{"compound": "RbScO₂ (rubidium scandium oxide)", "system": "(110)-oriented film, film thickness ~10 Å, plane indexed on the ordered lattice, K replacing the outermost Rb atoms", "method": "r²SCAN", "electron affinity [eV]": 1.32}
{"compound": "alpha-Mg₂C₃(1 0 0) surface", "system": "10.5 Å thick layer", "method": "PBEsol+D3(BJ)", "electron affinity [eV]": 3.45}
{"compound": "trigonal SrZn₂P₂ (strontium zinc phosphide)", "space_group": "P3̄m1", "system": "(112̄0) slab, 4.0 Å thick layer", "method": "GGA-PBEsol", "electron affinity [eV]": 2.64}
{"compound": "Be2Y2SiO7", "space_group": "P-421m", "system": "(100) surface, 3.6 Å film", "method": "HISS", "electron affinity [eV]": 1.74}
{"compound": "orthorhombic ordered Mg₀.₅Zn₀.₅O(0 1 0) surface", "space_group": "Pmc2₁", "system": "11.2 Å thick layer", "method": "HSE06@PBE", "electron affinity [eV]": 3.07}
{"compound": "hexagonal intermetallic RbK₂Bi(112̄0) surface", "space_group": "P6̄m2", "system": "6.2 Å thick layer", "method": "HISS+SOC", "electron affinity [eV]": 1.83}
{"compound": "rhombohedral ordered InP₀.₇₅As₀.₂₅(112̄0) surface", "space_group": "R3m", "system": "6.3 Å thick layer", "method": "PBEsol+D3(BJ)", "electron affinity [eV]": 4.51}
{"compound": "rhombohedral PdGaO₂ (palladium gallium oxide)", "space_group": "R3̄m", "system": "(112̄0) slab, 5.9 Å thick layer", "method": "GGA-PBEsol", "electron affinity [eV]": 4.82}
{"compound": "AuPS₂", "system": "free-standing 2D crystal", "method": "LDA", "remark": "doubtful", "electron affinity [eV]": 4.31}
{"compound": "LiVSi₂O₆ pyroxene(0 0 1) surface", "system": "9.9 Å thick layer", "method": "r²SCAN", "electron affinity [eV]": 5.09}
{"compound": "orthorhombic Ca₂MgPAs(1 0 0) surface", "space_group": "Cmc2₁", "system": "8.4 Å thick layer", "method": "OFR2", "electron affinity [eV]": 2.98}
{"compound": "monoclinic HgZn₄SeTe₄(0 1 0) surface", "space_group": "Cm", "system": "8.6 Å thick layer", "method": "r²SCAN", "electron affinity [eV]": 3.58}
{"compound": "orthorhombic Cu₂SnS₃ (copper tin sulfide)", "space_group": "Imm2", "system": "(0 1 0) slab, 22.8 Å thick layer", "method": "HSE06", "remark": "doubtful", "electron affinity [eV]": 4.73}
{"compound": "monoclinic PbSnS₂ (lead tin sulfide)", "space_group": "C2/m", "system": "(0 1 0) slab, 16.4 Å thick layer", "method": "r²SCAN", "remark": "doubtful: the cells may differ in a second way, such as a distortion that only some of them made, so their differences needn't come from the stated change", "electron affinity [eV]": 3.42}
{"compound": "hexagonal WTe₂ (tungsten telluride)", "space_group": "P6̄m2", "system": "free-standing 2D crystal, thickness 1 layer", "method": "r2SCAN+rVV10", "electron affinity [eV]": 3.70}
{"compound": "tetragonal ordered Ge₀.₂₅Si₀.₇₅(1 0 0) surface", "space_group": "P4̄m2", "system": "5.8 Å layer with hydrogen surface passivation", "method": "LDA", "electron affinity [eV]": 3.23}
{"compound": "tetragonal MgAg₂GeSe₄(1 0 0) surface", "space_group": "I4̄", "system": "8.9 Å thick layer", "method": "HISS", "electron affinity [eV]": 4.38}
{"compound": "Ge3C2", "space_group": "Imm2", "system": "(110) surface, 11.4 Å film", "method": "GGA-PBEsol", "electron affinity [eV]": 4.43}
{"compound": "MgCdSSe", "space_group": "P3m1", "system": "(11-20) surface, 10.4 Å film", "method": "HSE06", "electron affinity [eV]": 3.60}
{"compound": "tetragonal GaSb (gallium antimonide)", "space_group": "P4₂/mnm", "system": "(0 0 1) slab, 4.3 Å thick layer", "measured": "GaSb (cubic, F-43m): electron affinity 4.06 eV (300 K)", "method": "r²SCAN", "electron affinity [eV]": 3.92}
{"compound": "cubic Rb₂NaRhF₆ (rubidium sodium rhodium fluoride)", "space_group": "Fm3̄m", "system": "(1 1 0) slab, 6.0 Å thick layer", "method": "r²SCAN", "electron affinity [eV]": 2.87}
{"compound": "barite-type TlO₄Cl(0 0 1) surface", "system": "3.7 Å thick layer", "method": "LDA", "electron affinity [eV]": 3.22}
{"compound": "monoclinic KEuPdO₃ (potassium europium palladium oxide)", "space_group": "C2/m", "system": "(1 0 0) slab, 6.3 Å thick layer", "method": "r²SCAN", "electron affinity [eV]": 3.04}
{"compound": "orthorhombic MgZn₄Se₄Te(0 1 0) surface", "space_group": "Imm2", "system": "6.1 Å thick layer", "method": "r2SCAN+D3(BJ)-ATM", "electron affinity [eV]": 3.55}